Simulation summary

Task: estimate the LDA result for bismuth at the sulfur position (site 2 of 2) in 4H-zinc monosulfide (1 out of 16) (remark: doubtful: the moment doesn't fit the electron count, so bands are partly filled on this k-mesh).
Answer: total magnetization of the cell 0.523 Bohr magnetons and highest spin moment of any atom 0.206 Bohr magnetons

Q: What does r2SCAN give for K2Rb2CdP2 in R3m?
A: The ρ is 2.613 g/cm^3, the ⟨dNN⟩ is 2.964 Å, the lattice parameter along the a axis is 5.828 Å, the unit cell dimension c is 27.46 Å, the mean bond length at the Rb site for 9-fold coordination is 3.699 Å and the mean bond length at the K site for 9-fold coordination is 3.703 Å.

Q: What does DD-r2SCANH give for chlorine at the oxygen position in Na2Ba2UO2S4 in P-1 (1 out of 6)?
A: The calculated energy gap between occupied and unoccupied states is 3.001 eV, the total magnetization of the cell is 1 Bohr magnetons and the highest spin moment of any atom is 0.885 Bohr magnetons.

Q: What does PBEsol give for TiP-type zirconium monophosphide?
A: The average DOS within approximately ±0.4 eV of the Fermi level is 0.293 states/eV per atom.

Task: estimate the r2SCAN result for a neutral tin vacancy defect (site 1 of 5) in Ca3LaSn12 in P4/mmm (32-atom supercell, elemental reference states).
Answer: energy of formation 0.62 eV

Task: estimate the rev-vdW-DF2+SOC result for a nanosheet of PuOI in P4/nmm (2 monolayers).
Answer: magnetic moment 1.55 Bohr magnetons per atom

Task: estimate the PBEsol result for the (010) surface of Tl3ClBr2 in Immm (13.0 Å film).
Answer: EA 2.80 eV

Q: What does PET-OMAD-S (machine-learned potential) give for Ag2Zn2AlGaSe6 in P1?
A: The bulk modulus B0 is 59 GPa.

Q: What does r2SCAN give for antimony at the niobium position in Nb3S4 in P6_3/m (1 out of 12)?
A: The substitution energy E_sub is 4.29 eV.

Q: What does LDA give for lead at the indium position (site 3 of 3) in In3As2Sb in Cmc2_1 (with 8.33% lead)?
A: The calculated energy gap between occupied and unoccupied states is 0.000 eV.

Q: What does HSE12s give for Au substituting for Rh (site 1 of 4) in Rh8Pt3 in C2/m (1 in 24)?
A: The average DOS within approximately ±0.4 eV of the Fermi level is 1.033 states/eV per atom.

Task: estimate the HISS result for selenium at the chlorine position in a sheet of ZrBrCl (with 12.5% selenium) (remark: doubtful: the step to a band edge, which was taken from another method's bands, may not hold here).
Answer: ionization potential (IP) 4.93 eV

Task: estimate the LDA result for the (001) surface of La3GeS2 in Immm (6.3 Å film).
Answer: work function 2.64 eV

Task: estimate the EAM (force field) result for Pt2AgCu4 in R3m.
Answer: C44 32.96 GPa, polycrystalline Poisson's ratio ν (Hill average) 0.371, isotropic aggregate VP 3.796 km/s, transverse elastic wave velocity in the polycrystal 1.718 km/s and Debye characteristic temperature from elastic data 243.6 K

Q: What does PBEsol give for tungsten at the titanium position in TiFe4In in F-43m (1 out of 4) (remark: doubtful)?
A: The substitution energy E_sub is 1.57 eV.

Q: What does r2SCAN give for a (110)-oriented VPd2Cu surface in P4/mmm (film thickness 3.8 Å)?
A: The surface energy per unit area is 1.83 J/m^2.

Task: estimate the PBEsol result for RbBaBr3 in Pmmn.
Answer: atomic volume 38.8 Å^3/atom

Q: What does WC give for a (100)-oriented BaMgSnAs2 surface in Cmc2_1 (film thickness 9.1 Å) (remark: doubtful: it includes the strain energy of another functional's geometry)?
A: The surface energy per unit area is 0.68 J/m^2.

Task: estimate the r2SCAN result for a neutral Sc vacancy (site 2 of 3) in Sc4InBiO in P21/m (28-atom cell, from the pure elements).
Answer: energy of formation 0.89 eV

Q: What does HSE06+D3 give for a nanosheet of Li2PtBr6 in P-31m (3 monolayers)?
A: The calculated lowest direct band-gap energy E_dir is 2.975 eV.

Q: What does HSE06 give for a neutral phosphorus-on-arsenic antisite in AlB2PAs2 in Imm2 (30-atom supercell, elemental reference states) (remark: doubtful: it includes the strain energy of another functional's geometry)?
A: The energy of formation is -0.34 eV.

Q: What does LDA give for chlorine at the iodine position (site 3 of 6) in trirhenium nonaiodide (ReI3) in P2_1/m (1 out of 18) (remark: doubtful: it includes the strain energy of another functional's geometry)?
A: The substitution energy E_sub is -0.62 eV.

Q: What does SOGGA11 give for silver at the zinc position in CdHg2ZnTe4 in P-42m (1 out of 4)?
A: The calculated widest band gap in the vicinity of the Fermi level is 0.757 eV and the calculated energy gap between occupied and unoccupied states is 0.000 eV.

Q: What does TM give for nitrogen at the oxygen position (3-fold site) in Na2BiSbO4 in C2 (1 out of 16)?
A: The total magnetization of the cell is 1 Bohr magnetons and the highest spin moment of any atom is 0.248 Bohr magnetons.